DFT results

CCSD(T)//ωB97X-D3(BJ) gives dissociative electron capture by gaseous SiFCl2I to give SiFCl2⁻ and atomic iodine (remark: not checked against measurements) a thermochemical threshold energy at 0 K of 0.38 eV.
PBE0-D3(BJ) gives gaseous BCl(NMe2)2 a dipole moment of 2.51 D, a HOMO energy of -6.26 eV, a computed HOMO-LUMO gap of 5.99 eV, a zero-point energy of 452.8 kJ/mol, a standard entropy at 298 K of 412 J/(mol K) and a harmonic wavenumber of the strongest infrared band of 1582 cm-1.
rev-vdW-DF2 predicts that the band of the wag of BH2 bonded to Ge and Si (one mode per cell) at the reacting site after the step BH3(g) + H* → BH2* + H2(g) (at a surface Ge atom next to Si) on H-covered Si(001)-2×1 (2.4 nm² cell) (remark: the product may have lower forms) has a harmonic wavenumber of 778 cm-1.
RPBE at r2SCAN's lattice gives a nitrogen substitutional on oxygen (N_O) in monoclinic ZrO2 (charge -1, at a 4-fold site of O, C1 symmetry, atom: the defect's N, with 4 Zr and 1 O as neighbours) a single-atom (Einstein) wavenumber (stiffest axis, with all other atoms held) of 634 cm-1.
rev-vdW-DF2 gives SiHCH2CHCH2/PtSi(011), Si-terminated, axes b < a < c (remark: this method missed its lab check) a formation energy (against CH4(g), SiH4(g) and H2(g)) of 1.15 eV.
r2SCAN+rVV10 gives the reaction P=O + H2O → P(OH)-OH of one molecule with one P=O bond in phosphosilicate glass with one P to eight Si (modelled as Si32P4O74) (at one 1.45 Å bond picked as typical, with the attacked P bonded to O at 1.45, O at 1.57, O at 1.57 and O at 1.58 Å, and the double bond's O to 1 P) (remark: this method missed its lab check on reaction energies; the glass is a bond-switching model) a reaction energy (from the free gas and the empty glass, negative if favourable) of 0.35 eV.
r²SCAN predicts that an In atom (with a share of the trapped electrons; neighbours O at 2.19, 2.28, 2.34 and 2.63 Å; nearest metal In at 3.36 Å; 1.83 Å from the defect) at an O vacancy (charge 0; the missing O was bonded to 2 In and 2 Zn; nearest metals In at 1.8 Å, In at 2.2 Å, Zn at 2.4 Å, Zn at 3.0 Å and Zn at 3.4 Å) in a-In–Ga–Zn–O with cation ratio In:Ga:Zn = 1:1:4 (remark: a learned potential made the glass; it may ionize in a larger cell) has a gain of s electrons in the atom's sphere (relative to the same atom without the defect) of 0.22.
optB88-vdW//rev-vdW-DF2 gives the elementary step CH3N(C)CH3* → N(CH3)2* + C* on RhAl(110) with mixed Al/Rh termination (remark: not checked against measurements) a reaction energy (each species adsorbed separately) of 1.29 eV.
transition-state theory on optB88-vdW//r2SCAN+rVV10 predicts that (cyclopentadienyl)tris(dimethylamido)hafnium adsorbed on a full inhibitor layer of HCOOH (bound by HCOOH → CHO2* + ½ H2; 7.6 per nm²), less one molecule per cell, on Ru(0001) (clean surface) (in-plane cell area 1.57 nm²) (remark: not checked against measurements; with estimated vibrations) has a Arrhenius activation energy of molecular desorption (250 °C) of 1.09 eV, a log10 of the rate constant of molecular desorption in s⁻¹ (150 °C) of 6.2, a log10 of the rate constant of molecular desorption in s⁻¹ (250 °C) of 8.7 and a log10 of the rate constant of molecular desorption in s⁻¹ (350 °C) of 10.3.
r²SCAN predicts that C interstitial at the Si-core 30° basal Shockley partial dislocation in SiC (space group P6_3mc) (4H polytype, Burgers vector 1/3⟨1-100⟩, line along ⟨11-20⟩, glide plane (0001), core structure: glide set, with its core atoms paired along the line, one defect per 12.3 Å of line) (remark: this method missed its lab check in Si) has a binding energy to the dislocation (positive if they attract, Fermi level at mid-gap, charge +1 at the core and 0 in the bulk) of 2.13 eV, a binding energy to the dislocation (positive if they attract, charge +2) of 2.28 eV, a binding energy to the dislocation (positive if they attract, charge +1) of 2.30 eV, a binding energy to the dislocation (positive if they attract, charge 0) of 2.17 eV and a binding energy to the dislocation (positive if they attract, charge -1) of 2.61 eV.
PBE0-D3(BJ)/SMD//B3LYP-D4 with no outer waters gives the aqueous conversion of [CoF3(H2O)2]⁻ (trigonal bipyramidal, quartet) to [CoF3(H2O)]⁻ (tetrahedral, quartet) (equation balanced using liquid H2O) (remark: not checked against measurements) a standard Gibbs energy change at 25 °C of -13.7 kJ/mol.
PBEsol + transition-state theory with r2SCAN vibrations gives Ca–Si vacancy pair in CaSi2 (space group R-3m) (remark: the same calculation in r2SCAN missed its lab check on diffusion in compounds; a lower path may exist) a log10 of the defect's own diffusion coefficient in cm²/s at 300 °C (along c) of -27.4.
r2SCAN+rVV10 predicts that 1L-Ga2S3 (α-In2Se3 type) (uniform polarization reversal at fixed lattice, starting with the fourfold metal below and sixfold above, s is the path length over all atoms) (remark: not checked against measurements) has an electrostatic potential step at s = 0.3 Å (vacuum above minus below) of -1.59 V, an electrostatic potential step at s = 0.6 Å (vacuum above minus below) of -1.43 V, an electrostatic potential step at s = 0.89 Å (vacuum above minus below) of -1.22 V, an electrostatic potential step at s = 1.18 Å (vacuum above minus below) of -0.92 V, an electrostatic potential step at s = 1.46 Å (vacuum above minus below) of -0.59 V and an electrostatic potential step at s = 1.73 Å (vacuum above minus below) of -0.27 V.
transition-state theory on optB88-vdW//r2SCAN+rVV10 (no better than guessing on published processes) gives the initial uptake of tetraisopropoxohafnium with no inhibitor on amorphous MoO3 with 4.1 OH per nm² (a model of molybdenum's native oxide) versus amorphous SiO2 with 4.1 OH per nm² (precursor at 10 Pa) (remark: r2SCAN+rVV10 missed its lab check on sticking probabilities; first steps on ideal surfaces, not a film's selectivity; one patch of a glass that a learned potential made; the slab has a lower form; this approach missed its lab check on selectivity; uptake on oxidised Mo may be too high) a log10 of the uptake rate on oxidised Mo over that on SiO2 (150 °C) of 0.0, a log10 of the uptake rate on oxidised Mo over that on SiO2 (250 °C) of 0.0 and a log10 of the uptake rate on oxidised Mo over that on SiO2 (350 °C) of 0.0.
harmonic transition-state theory on RPBE//rev-vdW-DF2 predicts that the reaction Si3H8* → SiH3SiH2* + SiH3* on Si-terminated tetragonal MoSi2(112) precovered with 12.1 O per nm² (slab cell with a surface area of 1.24 nm²) (remark: the surface itself rearranges; the layer has a lower arrangement that the search missed; may include a further rebuilding of the surface; a lower path, on which other bonds change too, may exist; only an estimate, as no saddle converged; the reactant is unbound in this method, so this means little) has a log10 of the forward rate constant in s⁻¹ (200 °C) of -3.3, a log10 of the forward rate constant in s⁻¹ (300 °C) of -0.6 and a log10 of the forward rate constant in s⁻¹ (400 °C) of 1.3.
r2SCAN+rVV10 gives Gd–Ti co-doped polar o-phase HfO2 (Pca2_1) with Gd on 6.25% and Ti on 3.12% of cation sites, compensated by vacancies on 1.56% of O sites (stress-free, Hf29Gd2TiO63 SQS supercell, one configuration) a mean static permittivity (at fixed strain) of 22.5, a static permittivity along the long axis a (at fixed strain) of 19.3, a static permittivity along b (at fixed strain) of 23.5 and a static permittivity along the polar axis c (at fixed strain) of 24.6.
r²SCAN gives a boron substitutional on oxygen (B_O) in low quartz (SiO2) (remark: this charge state isn't settled) a distance from the B atom to its nearest neighbour, Si (charge -1) of 1.86 Å, a displacement of the B atom from the lattice site (charge -1) of 0.39 Å, a distance from the B atom to its nearest neighbour, Si (charge -2) of 1.89 Å and a displacement of the B atom from the lattice site (charge -2) of 0.51 Å.
r²SCAN gives an O atom (bonded to 1 In and 2 Ga; 3.91 Å from the defect) at an O vacancy holding one H (charge -1; as H on metal; the missing O was bonded to 1 In and 2 Ga; nearest metals Ga at 1.8 Å, Ga at 1.8 Å, In at 2.1 Å, Ga at 3.6 Å and Ga at 3.6 Å) in a-In–Ga–Zn–O with cation ratio In:Ga:Zn = 2:3:1 (remark: not checked against measurements; a learned potential made the glass; it may ionize in a larger cell; metals trap two of the electrons, and in HSE06 such forms are almost never as stable as charge +1; without the cell's charged background, about 0.2 eV higher per unit of positive charge; with the core hole its sign may differ) an initial-state O 1s binding-energy shift (relative to its element's mean in the defect-free film) of -0.50 eV and an initial-state O 1s binding-energy shift (relative to the same atom without the defect) of -0.02 eV.
RPBE//r2SCAN+rVV10 gives the reaction NH3(g) → NH2* + H* (dissociative adsorption; NH2 goes to the Si atom and H to the Ge atom) at the two atoms of one dimer (bare Si and bare Ge) on otherwise H-covered Si(001)-2×1 (2.36 nm² cell) (remark: r2SCAN+rVV10 missed its lab check on barriers) an activation barrier (from the adsorbed state) of 1.02 eV, a transition-state energy (relative to the separated reactants) of 0.08 eV and a reverse barrier of 1.48 eV.
HSE06 (partly with r2SCAN force constants) + T-matrix and Boltzmann transport predicts that Se on N's site in wurtzite AlN (space group P63mc) (charge -1, no free-carrier scattering, 1e20 defects/cm³, averaged over directions) (remark: the same calculation in r2SCAN missed its lab check on dopants that give free carriers) has a lattice thermal conductivity at 300 K (with only the defect's mass change) of 160 W/(m K).
LAK on r2SCAN geometries gives an In atom (bonded to 5 O; 2.93 Å from the defect) at an O vacancy (charge 0; the missing O was bonded to 1 In, 1 Ga and 2 Zn; nearest metals Zn at 1.5 Å, Ga at 2.0 Å, Zn at 2.3 Å, In at 2.9 Å and Ga at 3.3 Å) in InGaZnO4 in the amorphous phase (remark: such values missed their lab check, which had only other elements; a learned potential made the glass) a quadrupole coupling C_Q of ¹¹⁵In of 228 MHz.
scalar-relativistic MP2 predicts that a free pair of neutral molybdenum and bismuth atoms (head-on impact, CM-frame energies, lowest electronic state obtained) (remark: not checked against measurements; lacks spin-orbit coupling, which matters here) has a distance of closest approach (at 1 eV) of 2.136 Å, a distance of closest approach (at 3 eV) of 2.022 Å, a distance of closest approach (at 10 eV) of 1.822 Å, a distance of closest approach (at 30 eV) of 1.576 Å and a distance of closest approach (at 100 eV) of 1.272 Å.
r2SCAN + Boltzmann transport with a constant mean free path gives Sr3Al2Si2 (space group Immm) (relaxed using the r2SCAN functional, a the shortest axis and c the longest) (remark: this method missed its lab check; so anisotropic that a polycrystal's value can lie far from the mean) an apparent carrier density from the size of the mean Hall coefficient at 295 K of 5.12 ×10²² cm⁻³ and a Hall mobility at 295 K per nm of mean free path of 0.281 cm²/(V s).
B3LYP-D4/C-PCM predicts that the Si etch reaction in which HF2⁻(aq) accompanied by NH4⁺(aq) cleaves the Si-Si bond of the model cluster SiH2(SiH3)-SiH3 (3 more waters included explicitly, 1 mol dm⁻³ etchant with its components already associated, proceeds associatively) (remark: this method missed its lab check) has a Gibbs energy rise at 25 °C (between the two points that set ωB97M-V's barrier) of 130.6 kJ/mol.
PBE0-D3(BJ) gives the gas-phase reaction Y(hfac)3 → Y(hfac)2 + hfac (hfac: hexafluoroacetylacetonato) a Y-O distance to the leaving ligand in the reactant of 2.247 Å, a total Wiberg-Mayer bond order to the leaving ligand of 0.84, a Bader charge on the leaving ligand in the reactant of -0.79 e and an electronic dissociation energy to unrelaxed fragments of 603 kJ/mol.
transition-state theory on optB88-vdW//r2SCAN+rVV10 predicts that the reaction MoOCl4 → MoCl4* + O* at a full inhibitor layer of butanethiol (bound by BuSH → C4H9S* + ½ H2; 5.9 per nm²) on Mo(110) (clean surface) (lateral cell area 1.54 nm², under 10 Pa of gas) (remark: not checked against measurements; each molecule is taken to wait as the bound ion; from a constrained structure, not a true saddle; the adsorbed precursor is ionized, so this holds only at about one per cell; the inhibitors move aside, over an unknown barrier; the product can fall back, so it assumes a further step that takes 1 s; the top may be a constrained point on the way into the layer; with estimated vibrations) has a log10 of the net rate per site in s⁻¹, ignoring competing reactions (250 °C) of -4.6, a log10 of the net rate per site in s⁻¹, ignoring competing reactions (400 °C) of -4.0 and a log10 of the net rate per site in s⁻¹, ignoring competing reactions (550 °C) of -5.4.
HSE gives an interstitial O2 molecule in amorphous In-Ga-Zn oxide (In:Ga:Zn = 2:1:1) (mean over sites beside voids) (remark: a learned potential made the glass; not checked against measurements, and a related check on crystals missed) an effective correlation energy U of 0.13 eV.
optB88-vdW//rev-vdW-DF2 predicts that Ti(CH3)Cl3* + AlCl2* -> Ti(CH3)Cl2* + AlCl3* on γ-TiAl(110) with Al termination (remark: this method puts whole depositions too far uphill) has a reaction energy (each species adsorbed separately) of 0.30 eV.
GGA-PBEsol predicts that rutile TiO2 with 2 Sc for Ti and 1 O vacancy in 8 formula units (lowest arrangement found, (110) film at +2% biaxial strain, space group Cm, the ideal rutile cell's axes a ≤ b, single domain at 0 K and fixed strain) (remark: the same calculation in r2SCAN+rVV10 missed its lab check; functionals disagree on whether it's polar; for one orientation of the dopants; the cell is polar, so this may be a frozen ferroelectric's response; undoped rutile TiO2 comes out much too soft) has a permittivity between fields of ±1 MV/cm (normal to the film) of 24.1, a polarization induced by 1 MV/cm (normal to the film, in the stiffer sense) of 1.94 μC/cm² and an energy density stored at 1 MV/cm (normal to the film, in the stiffer sense) of 0.96 J/cm³.
rev-vdW-DF2 predicts that CH2C* dissociation to CHC* + H* on the NiSi(111) surface exposing both Ni and Si (remark: this method missed its lab check) has an activation barrier from the adsorbed reactant of 1.58 eV.
r²SCAN predicts that an O atom (bonded to 2 In and 2 Zn; to 3 In and 1 Zn without the defect; 1.95 Å from the defect) at an O vacancy (charge +2; the missing O was bonded to 2 In and 1 Zn; nearest metals Zn at 2.0 Å, In at 2.4 Å, In at 2.6 Å, In at 3.1 Å and Zn at 3.1 Å) in a-In–Ga–Zn–O with cation ratio In:Ga:Zn = 4:2:3 (remark: not checked against measurements; a learned potential made the glass; without the cell's charged background, about 0.2 eV higher per unit of positive charge; with the core hole its sign may differ) has an initial-state O 1s binding-energy shift (relative to its element's mean in the defect-free film) of 0.16 eV and an initial-state O 1s binding-energy shift (relative to the same atom without the defect) of 0.33 eV.
r2SCAN-D4/SMD//B3LYP-D4 predicts that Si–O hydrolysis (cluster: SiF3-OSiF3, model for: SiO2, reagent and solvent: water) (associative route in pure H₂O, 3 explicit waters in addition to the reactants) (remark: this method missed its lab check; the change with temperature is unreliable) has a log10 of the Eyring rate per bond in s⁻¹ (80 °C, in pure water) of 9.1 and a log10 of the Eyring rate per bond in s⁻¹ (160 °C, in pure water) of 8.4.